DFT results

Crystal  Case  Theory  Remark  Result
amorphous oxide with a metal composition of In:Ga:Zn = 1:1:2  O atom (bonded to 1 In and 3 Zn at 1.95 to 2.16 Å), melt-quench model no. 6, without defects  HSE06 on r2SCAN geometries  such values missed their lab check; a learned potential made the glass  ¹⁷O C_Q -2.53 MHz
interstitial H in amorphous In-Ga-Zn oxide (In:Ga:Zn = 1:4:1)  174-atom sample no. 6  r²SCAN  a learned potential made the glass; the activation energy is too high, to judge by measurements  minimax barrier for long-range diffusion starting at the lowest-energy site, charge state +1 1.47 eV
CH3NH2_ads → CH3NH_ads + H_ads on silicon-terminated NbSi2(10-12)  -  RPBE//rev-vdW-DF2  the surface itself rearranges  activation energy from the adsorbed reactant 0.99 eV
InP  Sb dopant on an In site (Sb_In)  r2SCAN+rVV10  -  closest antimony–phosphorus distance, charge state +1 2.59 Å; Δr(Sb) from the lattice site, q = +1 0.09 Å; closest antimony–phosphorus distance, charge state 0 2.62 Å; Δr(Sb) from the lattice site, q = 0 0.45 Å
amorphous In-Ga oxide (In:Ga = 1:2)  Ga atom (bonded to 4 O; 3.51 Å from the defect) at interstitial H (charge +1; as a hydroxyl; nearest metals Ga at 2.3 Å, In at 2.5 Å, In at 2.5 Å, Ga at 2.7 Å and Ga at 2.9 Å)  LAK on r2SCAN geometries  such values missed their lab check; a learned potential made the glass  NQCC C_Q for Ga-71 -20.7 MHz
H/Si(100)-(2×1) (1 H on each dimer atom)  ordered monolayer of the alkene C12H7F17 (Si-H* + R-CH=CH2 → Si-CH2CH2R*, R = 1H,1H,2H,2H-perfluorodecyl), Γ = 3.38 molecules nm⁻², 2/cell  r2SCAN+rVV10 on rev-vdW-DF2 geometries  this kind of calculation missed its lab check; such changes were mostly too negative  coating-induced vacuum level shift without band bending 0.68 eV
gas-phase dissociation Hf(NMe2)3(NEtMe) → Hf(NMe2)3 + NEtMe  -  r2SCAN-D4//ωB97X-D3(BJ)  not checked against measurements  energy required to break the bond at T = 0 K 3.84 eV
isolated system of one neutral carbon atom and one neutral lead atom  lowest state found, impact parameter b = 0, vs. E_cm  scalar-relativistic PBE0  not checked against measurements  distance of closest approach at 300 eV 0.676 Å; distance of closest approach at 1000 eV 0.4646 Å; distance of closest approach at 3000 eV 0.3072 Å